Computed values

According to DFT-r2SCAN, a Ga atom (bonded to 4 O; 2.07 Å from the defect) at an O vacancy (charge +2; the missing O was bonded to 1 Ga and 3 Zn; nearest metals Zn at 2.1 Å, Zn at 2.1 Å, Ga at 2.1 Å, Zn at 2.3 Å and Ga at 3.1 Å) in amorphous InGaZnO$_{4}$ (a-InGaZnO$_{4}$) (remark: such values missed their lab check; a learned potential made the glass) has a ⁷¹Ga quadrupole coupling C_Q (eQV_zz/h) of 13.1 MHz and a η (EFG) of 0.26.

According to HSE06 on r2SCAN geometries, a Ga atom (bonded to 5 O; 3.42 Å from the defect) at an O vacancy holding one H (charge +1; as H on metal; the missing O was bonded to 3 Ga; nearest metals Ga at 1.7 Å, Ga at 1.9 Å, Ga at 2.1 Å, Ga at 3.3 Å and Ga at 3.4 Å) in amorphous Ga$_{2}$O$_{3}$ (a-Ga$_{2}$O$_{3}$) (remark: such values missed their lab check; a learned potential made the glass) has a ⁷¹Ga quadrupole coupling C_Q (eQV_zz/h) of -13.4 MHz.